Simulation summary

A sheet of Sn5S6Se4 was studied in HSE, where its theoretical max. energy gap near EF equals 1.784 eV and its theoretical E_gap (HOMO-LUMO) equals 1.784 eV. Within PET-OMat-S (machine-learned potential), Co substituting for Si in Zr2Si [I4/mcm] (1 in 8) is found to have a ΔE_sub of 2.1 eV. Pd5PtAl2 [I4/mmm] was studied in EAM (force field) (remark: doubtful: the cell and its end members may not have kept one structure), where its mixing energy relative to Pt3Al and Pd3Al in the Pm-3m structure equals 20.89 meV atom⁻¹. Within HSE, a neutral calcium antisite on the rubidium site in Rb2CaMgBi2 [P-4m2, No. 115] (24-atom supercell, referenced to the pure elements) (remark: doubtful: it includes the strain energy of another functional's geometry) is found to have a ΔEf of 0.8 eV. A (11-20)-oriented surface of Hg2Zn2S3Te [P3m1, No. 156] (10.1 Å thick film) was studied in GGA-PBEsol, where its CBM depth below vacuum equals 4.3 eV. Within r²SCAN, Ni3CoPt2 [Pm, No. 6] is found to have an atomic volume of 12 Å^3/atom. A two-dimensional structure of Ge4SSe3 [P21/m, No. 11] (3-layer stack) was studied in DFT-LDA, where its theoretical direct gap Eg,dir equals 1.035 eV. Within HSE, a (100)-oriented surface of Pd2Au8Al [C2/m, No. 12] (6.9 Å thick film) is found to have a D(E) averaged from about 0.2 eV below to about 0.2 eV above EF of 0.276 states/eV per atom. Within HSE, a (100)-oriented surface of Sr2MnO3Cl [P4/nmm, No. 129] (9.6 Å thick film) is found to have a magnetization M of 0.6 μB per atom. TaV5C6 [C2/m, No. 12] was studied in HSE (remark: doubtful: it includes the strain energy of another functional's geometry), where its E_f equals -0.6 eV/atom. A (10-10) film of Mg2Co3Ga (about 8 Å thick (on the ordered crystal's own axes)) was studied in HSE (remark: doubtful), where its electron work function equals 3.5 eV. Nb6TeS [Pm-3, No. 200] was studied in PET-OMAD-S (machine-learned potential) (remark: doubtful: the cell and its end members may not have kept one structure), where its mixing energy relative to Nb3Te and Nb3S in the Pm-3n structure equals 39.80 meV atom⁻¹. ScMn3Rh3P4 [P-6m2] was studied in r²SCAN, where its magnetization M equals 0.6 μB per atom. Heusler MnCo2Si was studied in DFT-LDA, where its D(E) averaged from about 0.4 eV below to about 0.4 eV above EF equals 0.508 states/eV per atom, its spin polarization near the Fermi level equals 25.55 % and its largest atomic spin magnetic moment equals 2.822 Bohr magnetons. As measured, it has an ordered moment of 3.57 μB (Heusler, for Mn). Within optB88-vdW, TiAl3 (titanium trialuminide) [I4/mmm, No. 139] is found to have a D(E) averaged from about 0.4 eV below to about 0.4 eV above EF of 0.393 states/eV per atom. Within GGA-PBEsol, C substituting for N in Ca4Sn2N [I41/amd] (1 in 4) is found to have a ΔE_sub of 3.2 eV.